1. NaIn2I3 (space group Immm), (001)-oriented surface, 7.2 Å film: HSE mean NN distance 3.294 Å, film thickness measured between the outermost atomic centers 4.765 Å, minimum distance between any two atoms 3.219 Å
2. La3PdGa3Ge2 (space group P-62m), (10-10)-oriented surface, 12.5 Å film: HSE workfunction 2.5 eV
3. Y2IrSi (space group Amm2), (010)-oriented surface, 6.2 Å film: r2SCAN+D3(BJ)-ATM+SOC DOS within ~0.2 eV of E_F 0.733 states/eV per atom
4. Ag2Ta2Se5S (space group Cm): LDA (remark: doubtful: it includes the strain energy of another functional's geometry) enthalpy of formation -0.5 eV per atom
5. Au3In2Bi2 (space group C2/m), (110) surface, 4.1 Å film: HSE (remark: doubtful: it includes the strain energy of another functional's geometry) E_surf 0.5 J m-2
6. ZrCu2In (space group Fm-3m), (110)-oriented surface, 9.0 Å film: SG4 workfunction 4.4 eV
7. Ca4YSe5 (space group I4/m), (100) surface, 9.2 Å film: r²SCAN (remark: doubtful) DOS within ~0.2 eV of E_F 0.412 states/eV per atom
8. Zr2Ti3Si4 (space group P21/c), In substituting for Si (next to 1 Si, 5 Ti and 3 Zr), 1 in 16: HSE substitution energy E_sub 2.6 eV